Calculations on RhZn4 (I4/m) with r²SCAN yield an average Bader charge of Rh of -0.78 e and an average Bader charge of Zn of 0.19 e.

With r²SCAN, we obtain for hexagonal Hf5Al3N (P63/mcm) an average Bader charge of Hf of 1.12 e, an average Bader charge of Al of -1.23 e and an average Bader charge of N of -1.89 e.

With r²SCAN, we obtain for monoclinic Mg5CdS6 (C2/m) an average Bader charge of Mg of 1.71 e, an average Bader charge of Cd of 1.04 e and an average Bader charge of S of -1.60 e.

Calculations on orthorhombic La4Si7 (C2221) with r²SCAN yield an average Bader charge of La of 1.42 e and an average Bader charge of Si of -0.81 e.

With r2SCAN+U, we obtain for BaV2(P2O7)2 (C2/c) an average Bader charge of Ba of 1.71 e, an average Bader charge of V of 2.09 e, an average Bader charge of P of 3.88 e and an average Bader charge of O of -1.53 e.

With r2SCAN+U, we obtain for CsNaWF6 (P-31c) an average Bader charge of Cs of 0.96 e, an average Bader charge of Na of 0.91 e, an average Bader charge of W of 2.73 e and an average Bader charge of F of -0.77 e.

With r²SCAN, we obtain for hexagonal Ti6CuBi2 (P-62m) an average Bader charge of Ti of 0.95 e, an average Bader charge of Cu of -2.28 e and an average Bader charge of Bi of -1.70 e.

Calculations on CsK3Te2 (Pmc21) with r2SCAN+rVV10 yield an average Bader charge of Cs of 0.72 e, an average Bader charge of K of 0.77 e and an average Bader charge of Te of -1.52 e.

Calculations on orthorhombic Ti7Sn3O20 (Cmmm) with r²SCAN yield an average Bader charge of Ti of 2.39 e, an average Bader charge of Sn of 2.62 e and an average Bader charge of O of -1.23 e.

With r2SCAN+rVV10, we obtain for triclinic C16H16ClN3O4 (P-1) an average Bader charge of C of 0.34 e, an average Bader charge of H of 0.07 e, an average Bader charge of O of -1.18 e, an average Bader charge of N of -0.50 e and an average Bader charge of Cl of -0.31 e.

With r²SCAN, we obtain for orthorhombic V9GaGe2 (Pmmm) an average Bader charge of V of 0.45 e, an average Bader charge of Ga of -1.18 e and an average Bader charge of Ge of -1.42 e.

With r2SCAN+rVV10, we obtain for tetragonal RbNaMg2P2 (P4mm) an average Bader charge of Rb of 0.72 e, an average Bader charge of Na of 0.84 e, an average Bader charge of Mg of 1.60 e and an average Bader charge of P of -2.37 e.